Simulation summary

[DFT-r2SCAN] Ga2Ir4MgSc (P4/mmm): ω_p = 5.04 eV, Fermi velocity v_F (rms) = 9.22 ×10⁵ m/s, λ × ρ_0 = 18.2 ×10⁻¹⁶ Ω m², minimum plasma frequency = 5.01 eV, maximum plasma frequency = 5.11 eV, ρ × λ (best axis) = 17.1 ×10⁻¹⁶ Ω m²
[DFT-r2SCAN] S2SnY3 (Immm): L* (CIELAB colour) = 65, CIELAB a* = 1, b* = -2, CIELAB chroma C* = 2
[DFT-r2SCAN] Fe14GaMo (Cmmm): cell volume per atom = 12 Å³/atom
[DFT-HSE06] O5Ti4 (I4/m): calculated E_gap = 1.1 eV
[r2SCAN+U+rVV10] AsCrO5 (P21/c): stiffness matrix element C46 = -3.6 GPa
[DFT-r2SCAN] La2AgZn4Ga3 (P-4m2): ρλ along the worst axis = 22.7 ×10⁻¹⁶ Ω m²
[r2SCAN+rVV10] CuInSTe (I212121): bulk-to-shear modulus ratio = 2.71, longitudinal sound velocity = 4.08 km s⁻¹, sound velocity v_T (shear mode) = 2.03 km s⁻¹, mean acoustic wave velocity = 2.28 km s⁻¹, Debye temperature θ_D = 231 K, κ_L,min = 0.53 W m-1 K-1
[DFT-r2SCAN] MgCdO2 (I-42d): E_above_hull = 111 meV per atom, cohesive energy per atom = 4.12 eV per atom, ρ = 5.06 g cm⁻³